Calculated properties

[HSE06] ZnW2O6 (Cc): max abs(m) in W atomic spheres = 0.40 μB
[HSE06] Sc4NS (C2/m, #12): max abs(m) in Sc atomic spheres = 0.12 μB